{"compound": "regular Si-Si bond with an added S atom near the SiO2/Si(001) interface", "system": "within non-crystalline SiO2, 0.2 Å from interface no. 2", "method": "HISS", "remark": "one site in one model; includes a wider rearrangement of the stack; not checked against measurements", "passivation reaction energy (negative if exothermic) exchanging atoms with orthorhombic S8 (Fermi level at mid-gap of Si) [eV]": 0.48, "passivation reaction energy (negative if exothermic) from H2S, releasing H2 (Fermi level at mid-gap of Si) [eV]": 0.98}